Task: estimate the r2SCAN result for CaNCl [C2/m, No. 12].
Answer: density 2.43 g/cm³, energy above competing phases 104 meV/atom, cohesive energy 4.35 eV/atom and states at Fermi level 0.24 per eV per atom

Task: estimate the r2SCAN result for Pd2AgH2 [P-3m1].
Answer: formation energy -0.08 eV/atom

Task: estimate the r2SCAN result for ZnBe3Ni4 [P4/mmm, No. 123].
Answer: formation energy -0.41 eV/atom

Task: estimate the an independent-particle absorption spectrum (PBEsol, shifted to HSE06's gap) result for AcLuS3 [Pnma, No. 62] (gap: HSE06, wavelength: 589, thickness: 500).
Answer: theoretical height of the onset of absorption above the band gap 1.43 eV, refractive index at 589 nm 2.87 and birefringence at 589 nm 0.043

Task: estimate the r2SCAN result for LuAgPb [P63mc].
Answer: formation energy -0.38 eV/atom

Task: estimate the HSE06 result for GaBiO3 [Cm, No. 8].
Answer: theoretical least direct gap 4.09 eV

Q: What does r2SCAN+rVV10 give for SnNaTeI [P4/nmm, No. 129]?
A: The theoretical Kane energy of the transition across the least direct gap is 2.44 eV.

Q: What does r2SCAN+rVV10 give for Hg15O2 [R-3m, No. 166] (nonmagnetic calculation)?
A: The volume is 23.5 Å³/atom.

Q: What does r2SCAN give for lead metavanadate (PbV2O6) [R3m, No. 160]?
A: The electron effective mass is 1.67 m_e.

Task: estimate the PBEsol result for Cu3Tl2Ga10 [I4/mmm].
Answer: magnetic moment 0.00 μB/atom

Q: What does r2SCAN give for cubic bismuth tetroxide?
A: The density is 9.89 g/cm³, the energy above competing phases is 190 meV/atom, the cohesive energy is 3.57 eV/atom and the states at Fermi level is 0.68 per eV per atom.

Task: estimate the r2SCAN, of the electrons alone, at long wavelengths result for In2GaAlP4 [I-42m].
Answer: refractive index 2.990 and birefringence 0.020